DFT results

Q: What does HSE06+rVV10 on r2SCAN+rVV10 geometries give for one rhenium atom on free-standing graphene with a single carbon vacancy whose 3 rim atoms are replaced by nitrogen (remark: the same calculation in r2SCAN+rVV10 missed its lab check; a lower state that displaces an atom of the sheet isn't counted)?
A: The energy relative to an adatom on the pristine sheet (at its deepest site) is -4.05 eV.